DFT results

When TaVP2 (No. 26) is calculated with PBEsol, the bulk modulus is 177 GPa.